Calculated properties

We ran PBE0-D3(BJ)//ωB97X-D3(BJ) on gas-phase negative ion formation via e⁻ + CrOF2 → CrOF + F⁻ (remark: not checked against measurements) and found that its thermochemical onset at 0 K is 1.57 eV.
We ran PBE0-D3(BJ)//ωB97X-D3(BJ) on the polar dissociation of an isolated LuH2 molecule to LuH⁺ and H⁻ by electron impact (remark: not checked against measurements) and found that its thermochemical onset at 0 K is 8.34 eV.
When the polar dissociation of an isolated VOBr2 molecule to VOBr⁺ and Br⁻ by electron impact is calculated with B2GP-PLYP-D3(BJ)//ωB97X-D3(BJ) (remark: not checked against measurements), the thermochemical onset at 0 K is 8.83 eV.
We ran CCSD(T)//ωB97X-D3(BJ) on dissociative electron capture by gaseous SiCl(OSiH3) to form the SiCl⁻ anion and neutral SiH3O (remark: not checked against measurements) and found that its thermochemical onset at 0 K is 4.31 eV.
When dissociative electron capture by gaseous Te(CF3)2 to form the Te(CF3)⁻ anion and neutral CF3 is calculated with ωB97M-V//ωB97X-D3(BJ) (remark: not checked against measurements), the thermochemical onset at 0 K is -0.42 eV.
When the gas-phase dissociative electron attachment e⁻ + SnH2Me2 → SnHMe2⁻ + H is calculated with PBE0-D3(BJ)//ωB97X-D3(BJ) (remark: not checked against measurements), the thermochemical onset at 0 K is 1.59 eV.
When the gas-phase dissociative electron attachment e⁻ + MoCl6 → MoCl5⁻ + Cl is calculated with ωB97M-V//ωB97X-D3(BJ) (remark: not checked against measurements; far from the other functionals), the thermochemical onset at 0 K is -3.47 eV.
When the GeCl3⁺ + I + 2e⁻ channel in electron ionization of gaseous GeCl3I is calculated with PBE0-D3(BJ)//ωB97X-D3(BJ) (remark: not checked against measurements), the thermochemical onset at 0 K is 11.04 eV.